{"formula": "Pb2SSe", "sg": "P4/nmm, #129", "case": "antimony incorporated on the lead sublattice (next to 1 S and 5 Se), 1 in every 16 substituted", "xc": "PBEsol", "remark": "doubtful", "substitution energy [eV]": 0.73}
{"formula": "AuBiPd2", "sg": "Fm-3m, #225", "case": "antimony incorporated on the bismuth sublattice, 1 in every 8 substituted", "xc": "r2SCAN+SOC", "substitution energy [eV]": -0.64}
{"formula": "AuBa2", "sg": "P-3m1, #164", "case": "silver incorporated on the gold sublattice, 1 in every 9 substituted", "xc": "HSE06", "substitution energy [eV]": 1.16}
{"formula": "P2Se", "sg": "P21/m, #11", "case": "lead incorporated on the phosphorus sublattice (next to 3 P), 1 in every 16 substituted", "xc": "r2SCAN+rVV10", "substitution energy [eV]": 0.64}
{"formula": "NbAs2", "sg": "C2/m", "case": "Ni substituting for As (8-fold site), 1 in 24", "xc": "r²SCAN", "substitution energy [eV]": 2.41}
{"formula": "Mo4Nb3W2", "sg": "P-3m1, #164", "case": "vanadium incorporated on the molybdenum sublattice (next to 4 Nb and 4 W), 1 in every 16 substituted", "xc": "PET-OMAD-S (machine-learned potential)", "substitution energy [eV]": 0.06}
{"formula": "GeSi5Sn4", "sg": "I-4m2, #119", "case": "boron incorporated on the silicon sublattice (site 3 of 3), 1 in every 15 substituted", "xc": "TM", "remark": "doubtful: it includes the strain energy of another functional's geometry", "substitution energy [eV]": 1.12}
{"formula": "triclinic BiO4Ta", "case": "lithium incorporated on the bismuth sublattice (site 2 of 2), 1 in every 4 substituted", "xc": "HSE06", "substitution energy [eV]": 1.65}